First-principles data

When the band of the Mo-O stretch of O bonded to Mo (the higher in wavenumber of 2 such; one mode per cell) at the reacting site after the step O-H* + MoOCl4 → O-MoOCl3* + HCl on hydroxylated monoclinic HfO2(-111) with terminal and bridging OH densities of 2.3 and 2.3 nm⁻² respectively (1.3 nm² supercell) is calculated with r²SCAN+rVV10 (remark: other bonds also changed, which the equation doesn't show; the product may have lower forms), the mean bond length ⟨r⟩ of the stretching bonds is 1.676 Å and the bond-parallel Cartesian force constant k∥ between the two bonded atoms is 49.2 eV/Å². When a single Sb adatom on Ta(100) is calculated with r²SCAN+rVV10 (remark: not checked against measurements), the adsorption energy relative to the free atom (negative = bound) is -5.792 eV. We ran rev-vdW-DF2//r²SCAN+rVV10 on the reaction N-ZrCl(NH2)2* + NH3 → N-Zr(NH2)3* + HCl (co-reactant's ligand exchange; following N-H* + ZrCl4 → N-ZrCl3* + HCl and then N-ZrCl3* + NH3 → N-ZrCl2(NH2)* + HCl and then N-ZrCl2(NH2)* + NH3 → N-ZrCl(NH2)2* + HCl; the grafted Zr is bonded to one N and three NH2 of the surface) on β-Si3N4(0001) with respective NH2 and NH surface densities of 6.0 and 6.0 nm⁻² (1.50 nm² surface cell) (remark: not checked against measurements) and found that its binding energy of the reactant to the surface (negative if bound) is -0.46 eV, its reaction energy from separated reactants to separated products is 1.63 eV, its reaction energy from separated reactants to separated products at the most favorable site found is 1.56 eV, its reaction energy ΔE from non-interacting reactants to adsorbed products, desorption not included is -0.18 eV and its energy cost of releasing the product molecule from the surface into the gas phase is 1.81 eV. We ran r²SCAN+rVV10 on the band of the bend of OH bonded to Si (one mode per cell) at the reacting site before the step Hf-O-H* + InMe3 → Hf-O-InMe2* + CH4 (earlier: HfCl4 binds at O-H and loses Cl as HCl, then H2O replaces the grafted group's Cl with OH, releasing HCl (three times)) on α-cristobalite SiO2(101) with 4.9 single silanols per nm² (1.6 nm² cell) (remark: such values missed their lab check in r2SCAN+rVV10) and found that its harmonic wavenumber is 1087 cm⁻¹ and its harmonic wavenumber after deuteration (H → D) is 808 cm⁻¹. We ran HISS on Re substituting for Al (Re(Al)) in wurtzite AlN (total spin moment of 1 μB in the -1 charge state and 0 μB in the -2 charge state, with a metastable structure in the -1 charge state) (remark: a lower electronic state was found; such barriers missed their lab check, and real ones can be far lower) and found that its classical barrier to electron trapping by the defect in charge state -1, from configuration-coordinate curves is 0.04 eV and its nonradiative electron capture barrier in the Marcus approximation, charge state -1 before capture is 0.05 eV. When an In atom (bonded to 6 O at 2.09 to 2.55 Å) in amorphous oxide of In and Zn in the atomic ratio 2:1 (defect-free, melt-quenched sample 6) is calculated with HSE06 on r²SCAN geometries (remark: such values missed their lab check, which had only other elements; a learned potential made the glass; the sign means little, as η is near 1), the QCC C_Q for In-115 is -259 MHz. When the Mn-Be pair (Mn(Ga)–Be(Ga)) in hexagonal GaN (charge +1, spin 1, about Cs symmetry, nucleus: Ga with 4 N at 1.93 to 2.02 Å, 3.2 Å from the atom with the most spin, mean of 2 alike) is calculated with HSE06 (remark: the isotropic part lacks core polarization), the ⁶⁹Ga principal hyperfine coupling constant (smallest in magnitude) is 25.8 MHz, the ⁶⁹Ga principal hyperfine coupling constant (second largest in magnitude) is 26.0 MHz and the principal value of A(⁶⁹Ga) with the greatest magnitude is 30.8 MHz. When an O atom (bonded to 1 Ga and 3 Zn at 1.83 to 2.44 Å) in amorphous oxide of Ga and Zn in the atomic ratio 1:5 (defect-free, melt-quenched sample 7) is calculated with r2SCAN (remark: such values missed their lab check; a learned potential made the glass), the ¹⁷O quadrupolar coupling constant C_Q is 3.51 MHz and the electric field gradient asymmetry parameter is 0.47. We ran HISS on Sb substituting for La (Sb(La)) in A-type La2O3 (total spin moment of 0 μB in the +2 charge state and 1 μB in the +1 charge state, with a metastable structure in the +1 charge state) (remark: one charge is never the lowest (negative U); the host also self-traps holes; such values missed their lab check) and found that its photon energy of vertical emission on hole capture at charge +1, if radiative is 1.24 eV and its Franck-Condon photoionization energy for hole release from charge +2 is 5.75 eV. When the Sc-Nb pair (Sc(Zr)–Nb(Zr)) in monoclinic ZrO2 (charge 0, atom: Sc with 7 O at 2.06 to 2.28 Å, part of the defect) is calculated with r²SCAN ΔSCF (remark: such values missed their lab check, which had only other elements), the Sc 2p binding energy minus that of scandium substituting for zirconium in charge state -1 is 0.29 eV, the Sc 2p initial-state CLS vs. Sc_Zr (q = -1) is 0.31 eV and the core-hole screening contribution to the Sc 2p binding-energy shift with respect to substitutional Sc_Zr with charge -1 is -0.02 eV. We ran RPBE//rev-vdW-DF2 on the CHCCHC* → CCHCC* + H* step on the (101) face of Al/Cu-terminated θ-CuAl2 and found that its activation energy (Ea) relative to the adsorbed reactant state is 1.60 eV. We ran r²SCAN molecular dynamics on one impact of a neutral 5 eV F atom on Br-terminated Si(100)-(2×1) (one Br per dimer atom) (perpendicular incidence, path 0.93 Å from Br lying 2.1 Å above the top and 0.70 Å from Si lying at the top itself, slab temperature 0 K, depths referenced to the highest host atom, positive downward) (remark: one trajectory, not a mean) and found that its potential energy change ΔV at 48.7 fs along the trajectory is -0.60 eV, its potential energy change ΔV at 58.9 fs along the trajectory is -0.49 eV, its potential energy change ΔV at 79.7 fs along the trajectory is 0.33 eV, its potential energy change ΔV at 96.3 fs along the trajectory is 1.03 eV, its potential energy change ΔV at 110.6 fs along the trajectory is 0.35 eV and its potential energy change ΔV at 138.8 fs along the trajectory is 1.08 eV. When an O atom (bonded to 1 Ga and 2 Zn at 1.82 to 1.94 Å) in amorphous oxide of Ga and Zn in the atomic ratio 2:1 (defect-free, melt-quenched sample 5) is calculated with r2SCAN (remark: such values missed their lab check; a learned potential made the glass), the ¹⁷O quadrupolar coupling constant C_Q is 3.91 MHz and the electric field gradient asymmetry parameter is 0.58. When an O atom (neighbours Ga at 1.84 Å (which has 4 O), Zn at 1.88 Å (4 O), In at 2.23 Å (4 O); 3.18 Å from the defect) at an O vacancy holding one H (charge -1; as H on metal; the missing O was bonded to 2 In and 1 Ga; nearest metals In at 2.0 Å, In at 2.1 Å, Ga at 2.1 Å, Zn at 2.7 Å and Zn at 3.2 Å) in a-In–Ga–Zn–O with cation ratio In:Ga:Zn = 2:1:1 is calculated with r²SCAN ΔSCF (remark: not checked against measurements; a learned potential made the glass; it may ionize in a larger cell; metals trap two of the electrons, and in HSE06 such forms are almost never as stable as charge +1; without the cell's charged background, about 0.2 eV higher per unit of positive charge), the O 1s core-level shift (CLS) from the mean O binding energy in the pristine film is 0.07 eV. We ran r2SCAN on the 10 O atoms (those within 4 Å of the defect) at an O vacancy (charge +2; the missing O was bonded to 3 In; nearest metals In at 2.1 Å, In at 2.2 Å, In at 2.4 Å, Ga at 3.2 Å and In at 3.3 Å) in InGaZnO4 (amorphous) (remark: not checked against measurements; a learned potential made the glass; without the cell's charged background, about 0.2 eV higher per unit of positive charge) and found that its mean O 1s binding energy shift in the initial-state approximation, relative to the same atoms without the defect is 0.40 eV. When the band of the C-C stretch of CH bonded to two C and Ir (mixed with the C-C stretch of C bonded to three C; one mode per cell) at the reacting site after the step Pt(MeCp)Me3 → Pt(MeCp)Me2* + Me* on uncovered (111) face of iridium (1.0 nm² supercell) is calculated with PBEsol (remark: other bonds also changed, which the equation doesn't show; the product may have lower forms), the mean bond length ⟨r⟩ of the stretching bonds is 1.447 Å. We ran HSE06 on V_As near the interface of coherently strained Al0.25Ga0.75As on GaAs(001) (9.2 Å deep in GaAs, measured from interface 1, 4-fold coordinated by Ga) (remark: one site in one model) and found that its net spin polarization N↑ − N↓ in charge state 0 is 1 Bohr magnetons, its smallest Ga-Ga interatomic distance across the vacant site (charge state 0) is 2.90 Å and its largest atomic Hirshfeld spin population, on Ga, charge state 0 is 0.30 Bohr magnetons. When TS2 for Mo–O bond cleavage in MoO2(OH)-OMoO2OH (MoO3 cluster model) by aqueous HF2⁻ (no further explicit waters, etchant at 1 mol/L, a path on which the metal first binds the new group; at this point: Mo-F forms, Mo-O breaks and H transfer) is calculated with B3LYP-D4/C-PCM, the Mo–O(leaving group) distance is 2.393 Å, the imag. freq. (abs. value) is 290 cm⁻¹, the length of the forming Mo–F bond is 2.370 Å and the attack angle relative to the bond to the leaving group is 83 °. We ran binary-encounter-Bethe (BEB) theory on G0W0 levels//ωB97X-D3(BJ) on gaseous TeH(NMe2) (name: (dimethylamido)hydridotellurium) (remark: this method missed its lab check) and found that its maximum total electron ionization cross section σ_max is 14.5 Å². We ran optB88-vdW//rev-vdW-DF2 on HCO on Ru(10-15) with 1.2 dmpd nm⁻² preadsorbed (1.69 nm² cell, dmpd: 2,4-dimethylpentadienyl) (remark: the same calculation in rev-vdW-DF2 missed its lab check on clean surfaces) and found that its formation energy referenced to gas-phase CH4, H2O and H2 is 0.67 eV. We ran r2SCAN on an In atom (bonded to 6 O; 2.73 Å from the defect) at an O vacancy holding two H (charge +2; as one H on metal and a hydroxyl; the missing O was bonded to 3 In and 1 Ga; nearest metals In at 2.1 Å, Ga at 2.2 Å, In at 2.2 Å, In at 2.5 Å and In at 3.4 Å) in amorphous oxide of In and Ga in the atomic ratio 3:1 (remark: such values missed their lab check, which had only other elements; a learned potential made the glass; the sign means little, as η is near 1) and found that its QCC C_Q for In-115 is 192 MHz and its electric field gradient asymmetry parameter is 0.90. When the band of the O-H stretch of hydrogen-bonded OH bonded to two Al and Hf (2 modes per cell) at the reacting site before the step O-H* + O-Hf(OH)3* → (O)2Hf(OH)2* + H2O (earlier: HfCl4 binds at O-H and loses Cl as HCl, then H2O replaces the grafted group's Cl with OH, releasing HCl (three times)) on hydroxylated α-Al2O3(0001), with 15.3 bridging OH per nm² (1.4 nm² cell) is calculated with PBEsol (remark: not checked against measurements; rough, from few k-points), the total in-plane IR intensity per cell (both components added) is 1700 km/mol. When the band of the in-plane vibration of H bonded to three Mo (mixed with the up-and-down vibration of H bonded to three Mo; the higher in wavenumber of 2 such; one mode per cell) at the reacting site after the step SiHMe3 → SiMe3* + H* on uncovered (110) face of molybdenum (1.1 nm² supercell) is calculated with r²SCAN+rVV10 (remark: not checked against measurements; the product may have lower forms), the IR band intensity per simulation cell (electric field along the surface normal) is 0.6 km/mol. We ran r2SCAN on Be on B's site next to a vacancy of N in h-BN [P63/mmc] (at the measured lattice, charge +2, atom: N with 2 B at 1.39 to 1.44 Å and 1 Be at 1.57 Å, 1.6 Å from the defect) and found that its ground-state q_Bader(N) is -2.25 e and its change in N Bader charge relative to the perfect crystal is -0.03 e.